{"compound": "rhombohedral Zn2Be3O5", "space_group": "R3m", "method": "r2SCAN", "crystallographic density D_x [g/cm³]": 4.533, "mean NN distance [Å]": 1.705, "cell parameter a [Å]": 2.874, "unit-cell parameter c [Å]": 36.52, "average distance from the O site to its 4 nearest neighbors [Å]": 1.791}
{"compound": "monoclinic AlAgSe2O8", "space_group": "C2/m", "method": "AM05", "average high-frequency dielectric constant": 3.298, "directionally averaged long-wavelength refractive index": 1.816}
{"compound": "Mo2TiSe6", "space_group": "C2/m", "system": "on the lattice of Zr2TiSe6", "method": "rVV10", "remark": "without LO-TO splitting", "highest phonon wavenumber at q = 0 (without LO–TO splitting) [cm⁻¹]": 287}
{"compound": "InAl3", "space_group": "C2/m", "method": "LDA", "DOS within ~0.2 eV of E_F [states/eV per atom]": 0.431, "average band velocity magnitude at E_F [10⁵ m/s]": 12.23}
{"compound": "InGa2AlSb4", "space_group": "Cm", "method": "PET-OMAD-S (machine-learned potential)", "lowest zone-centre optic mode frequency (negative when imaginary) [cm⁻¹]": 37.09}
{"compound": "tetragonal GaTiZr2", "space_group": "P4/mmm", "method": "PBEsol", "V/N [Å^3/atom]": 18.4}
{"compound": "InAu2Sb", "space_group": "Pm", "method": "HSE06", "remark": "doubtful: it relaxed to a cell whose proportions differ from the given one's by over 8%", "V/N [Å^3/atom]": 22.0}
{"compound": "orthorhombic TlAgTe", "space_group": "Cmcm", "method": "HSE06", "calculated minimum direct band gap [eV]": 0.983}
{"compound": "orthorhombic ZnLiCl3", "space_group": "Cmc2_1", "method": "r2SCAN+D3(BJ)", "formation energy from the elements [eV/atom]": -1.70}
{"compound": "tetragonal Sn2Au2Ba", "space_group": "I4/mmm", "method": "AM05", "remark": "doubtful: it relaxed to a cell whose proportions differ from the given one's by over 8%; without LO-TO splitting", "highest phonon wavenumber at q = 0 (without LO–TO splitting) [cm⁻¹]": 136}
{"compound": "cubic AlNb", "space_group": "Fd-3m", "method": "vdW-DF2", "V/N [Å^3/atom]": 17.6}
{"compound": "orthorhombic ruthenium diboride", "system": "under biaxial strain of +1% in the (010) plane", "method": "optB86b-vdW", "DOS within ~0.2 eV of E_F [states/eV per atom]": 0.232, "energy difference ΔE with respect to the unstrained lattice [meV atom⁻¹]": 3.232, "mean in-plane stress (negative in compression) [GPa]": 5.835}
{"compound": "SrO", "space_group": "P63mc", "system": "on the lattice of BaO", "expt.": "unstrained SrO (Fm-3m): band gap 6.0 eV", "method": "CAM-B3LYP", "calculated energy band gap [eV]": 6.36}
{"compound": "orthorhombic AlCsTe2", "space_group": "Ama2", "method": "EV93", "remark": "doubtful", "directionally averaged hole effective mass (harmonic mean) [m_e]": 1.567}
{"compound": "triclinic Pt2Te2Cl3F", "space_group": "P1", "method": "r2SCAN+rVV10", "m_e* [m_e]": 0.58}
{"compound": "orthorhombic Rh2W", "space_group": "Immm", "method": "HISS", "remark": "without LO-TO splitting", "highest phonon wavenumber at q = 0 (without LO–TO splitting) [cm⁻¹]": 242}
{"compound": "trigonal SnTaMoSe6", "space_group": "P3m1", "method": "rVV10", "formation energy from the elements [eV/atom]": -0.39}
{"compound": "rhombohedral RhYH6", "space_group": "R-3m", "method": "PET-MAD-S 1.6 (machine-learned potential)", "lowest zone-centre optic mode frequency (negative when imaginary) [cm⁻¹]": 61.17}
{"compound": "rhombohedral PtV3Hf2", "space_group": "R-3m", "method": "MS0", "remark": "doubtful: it includes the strain energy of another functional's geometry", "formation energy from the elements [eV/atom]": -0.51}
{"compound": "trigonal PtKO6I", "space_group": "P312", "system": "under biaxial strain of +1.5% in the (11-20) plane", "method": "HSE06", "calculated minimum direct band gap [eV]": 3.843}
{"compound": "orthorhombic CuPdYLa", "space_group": "Amm2", "method": "PBEsol", "DOS within ~0.2 eV of E_F [states/eV per atom]": 0.812, "average band velocity magnitude at E_F [10⁵ m/s]": 3.560, "arithmetic mean of the Voigt and Reuss shear moduli [GPa]": 20.59, "isotropic Young's modulus in the Voigt–Reuss–Hill (VRH) scheme [GPa]": 56.38, "direction-averaged Drude plasma frequency [eV]": 3.796, "direction-averaged ρλ [10⁻¹⁶ Ω m²]": 14.28}
{"compound": "TaNb4", "space_group": "R-3m", "system": "on the lattice of TaMo4", "method": "OFR2", "DOS within ~0.2 eV of E_F [states/eV per atom]": 1.276}
{"compound": "trigonal HfTlKF6", "space_group": "P312", "method": "vdW-DF3-opt2", "V/N [Å^3/atom]": 19.5}
{"compound": "orthorhombic PbSi3CGe3", "space_group": "Pmm2", "method": "LDA", "DOS within ~0.2 eV of E_F [states/eV per atom]": 0.022}